{"formula": "monoclinic Ga2Sc5N7", "sg": "#12", "xc": "DFT-LDA", "calculated largest energy gap near the Fermi level [eV]": 0.630, "calculated occupied-unoccupied gap [eV]": 0.630}
{"formula": "rhombohedral AuPd2Ba", "sg": "#166", "xc": "optB88-vdW", "remark": "doubtful: it includes the strain energy of another functional's geometry", "ΔHf [eV/atom]": -0.51}
{"formula": "tetragonal BiPt12Mg3", "sg": "#123", "xc": "DFT (r2SCAN)", "density of states within about 0.4 eV of the Fermi energy [states/eV per atom]": 0.640}
{"formula": "orthorhombic K2SiAs2", "sg": "#72", "case": "neutral interstitial H (H_i), 30-atom cell, from the pure elements", "xc": "r2SCAN+D3(BJ)", "remark": "doubtful: it includes the strain energy of another functional's geometry", "energy of formation [eV]": 1.42}
{"formula": "tetragonal Pd9PtNb2", "sg": "#123", "case": "Au at the Pd position (Au_Pd) (site 3 of 4), 1 in 18", "xc": "hybrid DFT (HSE06)", "remark": "doubtful: it includes the strain energy of another functional's geometry", "substitutional energy [eV]": 1.00}
{"formula": "triclinic SrP4", "sg": "#2", "case": "Ca at the Sr position (Ca_Sr), 1 in 6", "xc": "r2SCAN+D3(BJ)", "substitutional energy [eV]": -0.04}
{"formula": "monoclinic VTi2Hf2Se10", "sg": "#12", "case": "freestanding sheet, 1 layer", "xc": "rVV10", "work function [eV]": 5.62}
{"formula": "monoclinic Ti5ZrC6", "sg": "#12", "case": "B at the C position (B_C) (site 1 of 2), 1 in 18", "xc": "OFR2", "remark": "doubtful: it includes the strain energy of another functional's geometry", "substitutional energy [eV]": 1.21}